First-principles data

## BLi3O8P2 (P-1), p-type transport
r2SCAN with spin–orbit coupling results
remark: The holes are so heavy that they may hop rather than move in bands, which the calculation assumes
highest power factor normalised by the relaxation time at room temperature: 6.6 ×10¹⁰ W/(m K² s)
highest power factor normalised by the relaxation time at 600 K: 7.4 ×10¹⁰ W/(m K² s)
highest power factor normalised by the relaxation time at 900 K: 7.3 ×10¹⁰ W/(m K² s)

## orthorhombic perovskite CaS3Zr, p-type transport
HSE06 with spin–orbit coupling results
maximum PF/τ at room temperature with a Seebeck coefficient of at least 100 μV/K in magnitude: 4.2 ×10¹⁰ W/(m K² s)
maximum PF/τ at 600 K with a Seebeck coefficient of at least 100 μV/K in magnitude: 23 ×10¹⁰ W/(m K² s)

## GaO4Ta (Cmmm), p-type transport
HSE06 with spin–orbit coupling results
highest power factor normalised by the relaxation time at room temperature: 5.3 ×10¹⁰ W/(m K² s)
highest power factor normalised by the relaxation time at 600 K: 16 ×10¹⁰ W/(m K² s)
highest power factor normalised by the relaxation time at 900 K: 36 ×10¹⁰ W/(m K² s)

## BiHoPt (F-43m), electron transport
r2SCAN with spin–orbit coupling results
remark: The undoped crystal's own electrons and holes change the coefficient by 10 μV/K or more up to 10¹⁹ per cm³ at 300 K, up to 10²⁰ at 600 K and up to 10²⁰ at 900 K, and the second set's often at heavier doping and lower temperature too. Those values hang on the overlap, and on giving electrons and holes the same relaxation time. In the DFT code and without spin-orbit coupling, HSE06 gives these bands no gap
maximum PF/τ at 600 K with a Seebeck coefficient of at least 100 μV/K in magnitude: 20 ×10¹⁰ W/(m K² s)
maximum PF/τ at 900 K with a Seebeck coefficient of at least 100 μV/K in magnitude: 62 ×10¹⁰ W/(m K² s)